Calculated properties

HSE run on an O vacancy with added 2 H near the interface of amorphous ZrO2 on amorphous SiO2, 0.3 Å into the amorphous ZrO2 from interface 1 (remark: one site in one model; a lower structure may be missing; the passivant doesn't stay bonded at the defect; binding against interstitial H probably comes from the glass's unlike sites, not an attraction; a nearby site is lower; a lower state of another sort isn't counted; an unsure charge correction; not checked against measurements) finished: dissociation energy into 2 separate interstitial H atoms 4.0 Å into amorphous SiO2 (positive if bound), Fermi level at midgap in amorphous ZrO2 = 1.23 eV